DFT results

* amorphous InGaZnO4 of low density (4.75 g/cm³), In atom (bonded to 5 O at 2.06 to 2.32 Å), defect-free, quenched sample 3: r²SCAN with semicore states (remark: such values missed their lab check, which had only other elements; a learned potential made the glass; the sign means little, as η is near 1) quadrupole coupling C_Q of ¹¹⁵In 225 MHz